| compound | space group | theory | remark | formation energy [eV/atom] | experimental value |
|---|---|---|---|---|---|
| Cs₄STe | R-3m | DFT (PBEsol) | - | -1.03 | - |
| Mo₃TiC₂Ge₂ | P3m1 | rev-vdW-DF2 | doubtful: it includes the strain energy of another functional's geometry | -0.30 | - |
| MoAu₂Ag | P4/mmm | MACE-MPA-0 (machine-learned potential) | - | 0.13 | - |
| Sc4Sb3S | Cmmm | HSE06 hybrid DFT | - | -1.31 | - |
| Cs₂AlF₅ | P4/mmm | WC | - | -3.24 | - |
| HgZnO₂ | R3m | r2SCAN meta-GGA | - | -0.87 | - |
| Li2Te | P4/nmm | PET-OMAD-S (machine-learned potential) | - | -0.98 | Li2Te (Fm-3m): formation enthalpy = -85 kcal/mol (298 K) |
| Ca₃AuAl₃Si₂ | P-62m | SCAN | - | -0.66 | - |
| BaGeF | R-3m | vdW-DF3-opt2 | - | -2.26 | - |
| VMo₂N₃ | R32 | r2SCAN meta-GGA | - | -0.78 | - |
| C54 TiGe2 | Fddd | HSE06 hybrid DFT | - | -0.43 | - |
| InGa₇Sb₈ | R3m | PET-OMat-S+D3(BJ) (machine-learned potential) | - | -0.07 | - |
| CsRbSr2Bi2 | P4mm | PBEsol+D3 | - | -0.83 | - |
| Sr₂AuO₂Br | R-3m | WC | doubtful: it includes the strain energy of another functional's geometry | -2.16 | - |
| Ti2SiSn | I-4m2 | rSCAN | doubtful: it includes the strain energy of another functional's geometry | -0.36 | - |
| In₈NP₇ | P-4m2 | PET-OMat-S (machine-learned potential) | - | -0.16 | - |
| Ca4Pd4ZnHg | C2/m | DFT-LDA | doubtful: it includes the strain energy of another functional's geometry | -0.70 | - |
| FrGaTe₂ | P6₃/mmc | HSE06 hybrid DFT | - | -0.50 | - |
| Mg3Ir2RhSi3 | P-62m | DFT (PBEsol) | - | -0.53 | - |
| SrAuP | P-6m2 | DFT (PBEsol) | - | -0.93 | - |
| SrRh₂Sn₂ | I4/mmm | r2SCAN meta-GGA | - | -0.67 | - |
| Al₅N₂P₂Sb | R3m | PET-OMat-S (machine-learned potential) | - | -0.45 | - |
| TiNb₂Ni₂Ru | I4/mmm | BEEF-vdW | - | -0.28 | - |
| Rb2GeCl5Br | I4mm | r2SCAN meta-GGA | - | -1.58 | - |